We ran r²SCAN+rVV10 on monoclinic NaBiO<sub>2</sub> (space group No. 15) and found that its modulus of rigidity is 26 GPa and its tensile modulus is 67 GPa.